Computed values

optB88-vdW//rev-vdW-DF2 gives CH3CHCH2* on N/Ti-terminated TiN(100) (remark: the same calculation in rev-vdW-DF2 missed its lab check on binding energies) a ΔG_ads (harmonic approximation, 200 °C, 10 Pa) of 0.59 eV, a ΔG_ads (harmonic approximation, 300 °C, 10 Pa) of 0.83 eV and a ΔG_ads (harmonic approximation, 400 °C, 10 Pa) of 1.07 eV.
CCSD(T)//ωB97X-D3(BJ) predicts that the gas-phase dissociative ionization e⁻ + AlEt2 → AlEt⁺ + C2H5 + 2 e⁻ (remark: not checked against measurements) has an E_th (thermochemical, 0 K) of 9.19 eV.
RPBE//rev-vdW-DF2 gives Al(CH3)ClF on the Al-terminated (110) surface of Al3Ti (remark: the same calculation in rev-vdW-DF2 missed its lab check) an energy of adsorption (negative = exothermic) of -1.06 eV and a formation energy (reference states: Al(s), CH4(g), HCl(g), HF(g), H2(g)) of -2.72 eV.
ωB97M-V/SMD//B3LYP-D4 with no outer waters predicts that the aqueous conversion of [Sc(H2O)7]³⁺ (capped octahedral, singlet) to [Sc(H2O)6]³⁺ (octahedral, singlet) (any H2O consumed or released counted as liquid water) (remark: not checked against measurements) has a standard Gibbs energy change (ΔG°, 25 °C) of -2.6 kJ mol⁻¹.